First-principles data

compound & symmetry & theory & result \\
\hline
triclinic RbMg$_{2}$PuCl$_{8}$ & P-1 & r²SCAN+rVV10 shifted to the HSE06 gap & refractive index n (λ → ∞) 1.62; high-frequency dielectric constant 2.63; refractive index at 589 nm 1.64; double refraction at long wavelengths 0.016; birefringence at 589 nm 0.017; Abbe no. 56 \\
monoclinic Rb$_{4}$ThO$_{4}$ & C2/m & r²SCAN shifted to the HSE06 gap & refractive index n (λ → ∞) 1.79; high-frequency dielectric constant 3.19; refractive index at 589 nm 1.85; double refraction at long wavelengths 0.031; birefringence at 589 nm 0.040; photon energy at which the direct absorption coefficient reaches 1 μm⁻¹ 2.70 eV \\
monoclinic CoSeO4·H2O & C2/c, no. 15 & r²SCAN+U shifted to the HSE06 gap & refractive index n (λ → ∞) 1.75; high-frequency dielectric constant 3.08; refractive index at 589 nm 1.78; double refraction at long wavelengths 0.072; birefringence at 589 nm 0.076; Abbe no. 42 \\
Ba2GeO2S2 & P21/m & r²SCAN shifted to the HSE06 gap & refractive index n (λ → ∞) 2.02; high-frequency dielectric constant 4.10; refractive index at 589 nm 2.08; double refraction at long wavelengths 0.133; birefringence at 589 nm 0.153; Abbe no. 27 \\
orthorhombic Tl$_{2}$InCl$_{3}$ & Cmcm & r²SCAN+rVV10 shifted to the HSE06 gap & refractive index n (λ → ∞) 2.22; high-frequency dielectric constant 4.91; refractive index at 589 nm 2.36; double refraction at long wavelengths 0.020; birefringence at 589 nm 0.032; Abbe no. 9.4 \\
triclinic Na$_{2}$AgNiBr$_{6}$ & P1 & r²SCAN+U+rVV10 shifted to the HSE06 gap & refractive index n (λ → ∞) 2.67; high-frequency dielectric constant 7.11; refractive index at 589 nm 1.51; double refraction at long wavelengths 0.864; birefringence at 589 nm 0.649; photon energy at which the direct absorption coefficient reaches 1 μm⁻¹ 0.86 eV \\
rhombohedral KRuCl$_{6}$ & R-3 & r²SCAN+rVV10 shifted to the HSE06 gap & refractive index n (λ → ∞) 2.45; high-frequency dielectric constant 6.01; refractive index at 589 nm 2.81; double refraction at long wavelengths 0.055; birefringence at 589 nm 0.228; photon energy at which the direct absorption coefficient reaches 1 μm⁻¹ 1.84 eV \\
cubic ReTeS & F-43m & r²SCAN shifted to the HSE06 gap & refractive index n (λ → ∞) 3.83; high-frequency dielectric constant 14.7; refractive index at 589 nm 4.42; photon energy at which the direct absorption coefficient reaches 1 μm⁻¹ 1.18 eV; calculated optical absorption onset relative to E$_{g}$ 0.61 eV; photon energy at which the direct absorption coefficient reaches 10 μm⁻¹ 1.65 eV \\
trigonal Ca$_{2}$MnBr$_{6}$ & P-31m & r²SCAN+U+rVV10 shifted to the HSE06 gap & refractive index n (λ → ∞) 1.82; high-frequency dielectric constant 3.31; refractive index at 589 nm 1.86; double refraction at long wavelengths 0.035; birefringence at 589 nm 0.038; Abbe no. 34 \\
rhombohedral Na$_{3}$Ag$_{3}$As$_{2}$ & R-3m & r²SCAN shifted to the HSE06 gap & refractive index n (λ → ∞) 3.45; high-frequency dielectric constant 11.9; refractive index at 589 nm 4.37; double refraction at long wavelengths 0.420; birefringence at 589 nm 0.681; photon energy at which the direct absorption coefficient reaches 1 μm⁻¹ 0.99 eV \\
monoclinic Li$_{2}$CaNpTe$_{4}$ & P2/m & r²SCAN+rVV10 shifted to the HSE06 gap & refractive index n (λ → ∞) 2.86; high-frequency dielectric constant 8.21; refractive index at 589 nm 2.81; double refraction at long wavelengths 0.235; birefringence at 589 nm 0.117; photon energy at which the direct absorption coefficient reaches 1 μm⁻¹ 1.44 eV \\
tetragonal PH$_{4}$I & P4/nmm & r²SCAN+rVV10 shifted to the HSE06 gap & refractive index n (λ → ∞) 2.03; high-frequency dielectric constant 4.14; refractive index at 589 nm 2.11; double refraction at long wavelengths 0.034; birefringence at 589 nm 0.038; Abbe no. 20 \\
rhombohedral CsAcSeS & R3m & r²SCAN+rVV10 shifted to the HSE06 gap & refractive index n (λ → ∞) 2.12; high-frequency dielectric constant 4.49; refractive index at 589 nm 2.22; double refraction at long wavelengths 0.050; birefringence at 589 nm 0.066; Abbe no. 15 \\
monoclinic C$_{15}$H$_{17}$CuN$_{5}$O & P2$_{1}$ & r²SCAN+rVV10 shifted to the HSE06 gap & refractive index n (λ → ∞) 1.88; high-frequency dielectric constant 3.54; refractive index at 589 nm 1.97; double refraction at long wavelengths 0.293; birefringence at 589 nm 0.350; Abbe no. 11 \\
monoclinic Cu$_{3}$PdBr$_{8}$ & C2/m & r²SCAN+rVV10 shifted to the HSE06 gap & refractive index n (λ → ∞) 2.36; high-frequency dielectric constant 5.56; refractive index at 589 nm 2.96; double refraction at long wavelengths 0.819; birefringence at 589 nm 1.576; photon energy at which the direct absorption coefficient reaches 1 μm⁻¹ 2.12 eV \\
Ca3C3Te & P-6m2 & r²SCAN shifted to the HSE06 gap & refractive index n (λ → ∞) 2.46; high-frequency dielectric constant 6.05; refractive index at 589 nm 2.79; double refraction at long wavelengths 0.549; birefringence at 589 nm 0.939; photon energy at which the direct absorption coefficient reaches 1 μm⁻¹ 2.53 eV \\
orthorhombic CsPdAlF$_{6}$ & Pnma & r²SCAN shifted to the HSE06 gap & refractive index n (λ → ∞) 1.52; high-frequency dielectric constant 2.32; refractive index at 589 nm 1.54; double refraction at long wavelengths 0.053; birefringence at 589 nm 0.069; Abbe no. 41 \\
orthorhombic BaVN$_{2}$ & Cmce & r²SCAN shifted to the HSE06 gap & refractive index n (λ → ∞) 3.21; high-frequency dielectric constant 10.3; refractive index at 589 nm 3.07; double refraction at long wavelengths 0.732; birefringence at 589 nm 2.160; photon energy at which the direct absorption coefficient reaches 1 μm⁻¹ 1.32 eV \\
monoclinic BaSr$_{2}$VF$_{8}$ & P2/m & r²SCAN+U shifted to the HSE06 gap & refractive index n (λ → ∞) 1.51; high-frequency dielectric constant 2.28; refractive index at 589 nm 1.52; double refraction at long wavelengths 0.011; birefringence at 589 nm 0.011; Abbe no. 82 \\
triclinic C$_{16}$H$_{11}$N$_{3}$ & P-1 & r²SCAN+rVV10 shifted to the HSE06 gap & refractive index n (λ → ∞) 1.98; high-frequency dielectric constant 3.92; refractive index at 589 nm 2.15; double refraction at long wavelengths 0.658; birefringence at 589 nm 0.848; photon energy at which the direct absorption coefficient reaches 1 μm⁻¹ 2.55 eV \\
monoclinic Na$_{2}$SeO$_{3}$ (sodium selenite) & P2$_{1}$/c & r²SCAN shifted to the HSE06 gap & refractive index n (λ → ∞) 1.71; high-frequency dielectric constant 2.93; refractive index at 589 nm 1.74; double refraction at long wavelengths 0.144; birefringence at 589 nm 0.155; Abbe no. 38 \\
cubic Cs$_{4}$(O$_{2}$)$_{6}$Cl & Im-3 & r²SCAN shifted to the HSE06 gap & refractive index n (λ → ∞) 1.93; high-frequency dielectric constant 3.71; refractive index at 589 nm 1.43; photon energy at which the direct absorption coefficient reaches 1 μm⁻¹ 1.31 eV; calculated optical absorption onset relative to E$_{g}$ 0.00 eV; photon energy at which the direct absorption coefficient reaches 10 μm⁻¹ 1.49 eV \\
triclinic C$_{14}$H$_{7}$NaO$_{8}$ & P-1 & r²SCAN+rVV10 shifted to the HSE06 gap & refractive index n (λ → ∞) 1.91; high-frequency dielectric constant 3.64; refractive index at 589 nm 2.04; double refraction at long wavelengths 0.542; birefringence at 589 nm 0.753; Abbe no. 6.2 \\
monoclinic C$_{16}$H$_{14}$ClNO & P2$_{1}$ & r²SCAN+rVV10 shifted to the HSE06 gap & refractive index n (λ → ∞) 1.76; high-frequency dielectric constant 3.11; refractive index at 589 nm 1.80; double refraction at long wavelengths 0.095; birefringence at 589 nm 0.108; Abbe no. 28 \\